Computed values

An O atom (bonded to 2 In and 2 Ga; 2.89 Å from the defect) at an O vacancy (charge +2; the missing O was bonded to 1 In and 3 Ga; nearest metals Ga at 1.8 Å, Ga at 2.3 Å, In at 2.8 Å, Ga at 3.2 Å and Ga at 3.5 Å) in amorphous InGaO_x (In/Ga = 1/2) was studied in LAK on r2SCAN geometries (remark: such values missed their lab check; a learned potential made the glass), where its ¹⁷O NMR quadrupolar coupling parameter C_Q equals 2.91 MHz.

An O atom (bonded to 1 Ga and 2 Zn at 1.81 to 1.98 Å) (the lower in coupling of 2 such) in amorphous GaZnO_x (Ga/Zn = 1/2) (quenched sample no. 4, free of defects) was studied in r2SCAN with semicore states (remark: such values missed their lab check; a learned potential made the glass), where its ¹⁷O NMR quadrupolar coupling parameter C_Q equals 4.60 MHz.

Within r2SCAN with semicore states, an O atom (bonded to 2 In and 1 Ga at 1.84 to 2.25 Å) in amorphous InGaO_x (In/Ga = 3/1) (quenched sample no. 6, free of defects) (remark: such values missed their lab check; a learned potential made the glass) is found to have a ¹⁷O NMR quadrupolar coupling parameter C_Q of 4.40 MHz.

An O atom (bonded to 2 In and 1 Ga; 3.35 Å from the defect) at an O vacancy with one H 2.4 Å away (charge -1; as H on metal; the missing O was bonded to 2 Ga and 1 Zn; the metals nearest to the vacant site are Zn at 1.4 Å, Ga at 1.4 Å, Ga at 2.0 Å, Zn at 3.4 Å and Zn at 3.7 Å) in melt-quenched amorphous InGaZnO$_{4}$ (quench rate 3 K/ps) was studied in HSE06 on r2SCAN geometries (remark: such values missed their lab check; a learned potential made the glass; it may ionize in a larger cell; metals trap two of the electrons, and in HSE06 such forms are almost never as stable as charge +1), where its ¹⁷O NMR quadrupolar coupling parameter C_Q equals 3.64 MHz.

Within HSE06 on r2SCAN geometries, an O atom (bonded to 1 In and 3 Zn; 3.34 Å from the defect) at interstitial H (charge -1; as a hydroxyl; nearest metals Zn at 2.5 Å, In at 2.5 Å, Zn at 2.6 Å, In at 2.7 Å and Zn at 2.7 Å) in amorphous InZnO_x (In/Zn = 1/3) (remark: such values missed their lab check; a learned potential made the glass; it may ionize in a larger cell; metals trap two of the electrons, and in HSE06 such forms are almost never as stable as charge +1) is found to have a ¹⁷O NMR quadrupolar coupling parameter C_Q of 3.47 MHz.

An O atom (bonded to 2 Ga and 1 Zn; 1.82 Å from the defect) at interstitial H (charge -1; as a hydroxyl; nearest metals Zn at 2.5 Å, Ga at 2.5 Å, Zn at 2.6 Å, Ga at 2.7 Å and Zn at 2.8 Å) in amorphous In-Ga-Zn oxide (In:Ga:Zn = 1:1:2) was studied in r2SCAN (remark: such values missed their lab check; a learned potential made the glass; metals trap two of the electrons, and in HSE06 such forms are almost never as stable as charge +1; includes a lasting rearrangement of the glass), where its ¹⁷O NMR quadrupolar coupling parameter C_Q equals 4.84 MHz and its quadrupolar asymmetry parameter η$_{Q}$ equals 0.33.

An O atom (bonded to 3 Ga; 3.53 Å from the defect) at an O vacancy (charge 0; the missing O was bonded to 2 Ga and 1 Zn; nearest metals Ga at 1.5 Å, Ga at 1.6 Å, Zn at 2.7 Å, Ga at 3.0 Å and Ga at 3.5 Å) in a-InGaZnO (In:Ga:Zn = 1:4:1) was studied in LAK on r2SCAN geometries (remark: such values missed their lab check; a learned potential made the glass), where its ¹⁷O NMR quadrupolar coupling parameter C_Q equals 5.81 MHz.

An O atom (bonded to 2 In and 1 Ga; 3.19 Å from the defect) at interstitial H (charge -1; as H on metal; nearest metals In at 1.9 Å, In at 1.9 Å, Ga at 2.6 Å, In at 3.2 Å and Ga at 3.3 Å) in amorphous InGaO_x (In/Ga = 2/1) was studied in HSE06 on r2SCAN geometries (remark: such values missed their lab check; a learned potential made the glass; usually not the lowest form at this charge; includes a lasting rearrangement of the glass), where its ¹⁷O NMR quadrupolar coupling parameter C_Q equals 3.70 MHz.